rhombohedral HfLi3CuZn in R3m, rhombohedral
functional: PET-OMat-S (machine-learned potential)
bulk modulus: 56 GPa

monoclinic Mg2Si2PAs3 in C2, monoclinic
functional: r²SCAN+rVV10
hole mass (harmonic mean over directions): 0.289 m_e

YPd6Zn in P4/mmm
functional: r²SCAN+rVV10
density of states within about 0.2 eV of the Fermi level: 0.894 states/eV per atom

orthorhombic Tl2ICl in Amm2, orthorhombic, under biaxial strain of +0.5% in the (001) plane
functional: LDA (VWN)
calculated smallest direct gap: 1.564 eV

GaAl2N2P in Cm
functional: PBEsol
volume: 13.4 Å³/atom

trigonal WTi5N3 in P3m1, trigonal
functional: HSE06
calculated band gap: 0.00 eV

monoclinic La2CoRh2Ni in C2/m, monoclinic, +1.6% axial strain in the [010] direction
functional: r2SCAN
density of states within about 0.2 eV of the Fermi level: 0.709 states/eV per atom
energy relative to the unstrained cell: 1.377 meV/atom
uniaxial stress, positive in tension: 1.624 GPa

CsKSe in P42/mmc, on the lattice of CsKS
functional: HSE06
mean distance to the nearest neighbour: 3.404 Å
mean distance from the Se site to its 8 nearest neighbours: 3.404 Å